Calculated properties

Calculations on a F substitutional on C complexed with a Mg substitutional on Si in 4H-carborundum (space group No. 186) (4H polytype, charge 0, spin 1/2, on the hexagonal site of C and the quasi-cubic site of Si, about C1 symmetry) with r2SCAN on HSE06 geometries (remark: this charge is never the stable one) yield a combined contribution of all carbon atoms to the net spin magnetisation of 0.22 electrons, a combined contribution of all fluorine atoms to the net spin magnetisation of 0.11 electrons, a combined contribution of all magnesium atoms to the net spin magnetisation of 0.03 electrons and a combined contribution of all silicon atoms to the net spin magnetisation of 0.64 electrons.